Simulation summary

crystal; case; functional; remark; nuclear quadrupole coupling constant C_Q of ⁷¹Ga [MHz]; quadrupolar asymmetry
InGaZnO4 (amorphous, low density, 5.24 g/cm³); "Ga atom (with a share of the trapped electrons; neighbours O at 1.90, 1.90 and 1.93 Å; nearest metal Ga at 2.44 Å; 1.62 Å from the defect) at an O vacancy (charge 0; the missing O was bonded to 2 Ga and 1 Zn; nearest metals Ga at 1.5 Å, Ga at 1.6 Å, Zn at 1.9 Å, Zn at 3.1 Å and Ga at 3.7 Å)"; r2SCAN; "such values missed their lab check; a learned potential made the glass; the sign means little, as η is near 1"; 10.3; 0.97
amorphous Ga2O3; "Ga atom (bonded to 5 O; 3.25 Å from the defect) at an O vacancy (charge 0; the missing O was bonded to 3 Ga; nearest metals Ga at 1.5 Å, Ga at 1.7 Å, Ga at 2.2 Å, Ga at 3.3 Å and Ga at 3.5 Å)"; r2SCAN; "such values missed their lab check; a learned potential made the glass"; -15.3; 0.60